Calculated properties

We ran r2SCAN+rVV10 on BeCdTe2 (space group P-4m2, no. 115) and found that its mean Bader basin volume (Cd) is 23.6 Å³, its mean Bader basin volume (Be) is 3.3 Å³ and its mean Bader basin volume (Te) is 42.7 Å³. We ran r2SCAN shifted to the HSE06 gap on LaCN2F (space group P21/m, no. 11) and found that its refractive index at long wavelengths is 2.00, its electronic permittivity is 4.01, its refractive index at 589 nm is 2.05, its birefringence at long wavelengths is 0.544, its birefringence at 589 nm is 0.602 and its Abbe number is 27. When Ga2Ca3P4 (space group Pnnm, no. 58) is calculated with r2SCAN, the electron mass (along c) is 0.14 m_e, the electron mass (along b) is 1.5 m_e and the electron mass (along a) is 2.3 m_e. We ran r2SCAN on PdNiSrAs2 (space group P4/nmm, no. 129) and found that its colour CIELAB (L*) is 73, its colour CIELAB (a*) is 1, its colour CIELAB (b*) is 17 and its colour CIELAB (C*) is 17.